{"compound": "methylated amorphous SiO2 (a model of SiOCH), with 2.8 Si-CH3 and 1.4 OH per nm², carrying the product of O-H* + Ru(tmm)(CO)3 → O-Ru(CO)3(tmm·H)*", "system": "reaction Ru(CO)3(tmm·H)* + H2 → RuH(CO)3* + tmm·H2, 1.45 nm² surface unit cell", "method": "rev-vdW-DF2//r2SCAN+rVV10", "remark": "not checked against measurements; one patch of a glass that a learned potential made; the precursor's own reaction is doubtful; the slab may have a lower form", "reaction barrier from the adsorbed state [eV]": 1.20, "saddle-point energy relative to the isolated reactants [eV]": 1.14, "reaction energy from the separated reactants to the adsorbed products [eV]": -0.59, "energy of the separated products relative to the separated reactants [eV]": 0.78, "reaction energy from the separated reactants to the separated products, with the surface annealed [eV]": 0.64, "desorption energy of the gaseous by-product [eV]": 1.36}
{"compound": "Si(100)-(2×1) with a monolayer of hydrogen (one H on every dimerized Si)", "system": "reaction Si-H* + Si2Cl6 → Si-Cl* + SiH(SiCl3)Cl2 (ligand's swap with surface hydrogen; SiCl3 = trichlorosilyl), 1.18 nm² surface cell", "method": "rev-vdW-DF2//r2SCAN+rVV10", "remark": "not checked against measurements", "reaction barrier with respect to the adsorbed initial state [eV]": 1.34, "ΔETS (vs. separated reactants) [eV]": 0.82, "reverse barrier from the adsorbed products [eV]": 1.26, "overall barrier Eb (biggest climb from any state to a downstream state, up to and including desorption) [eV]": 1.34}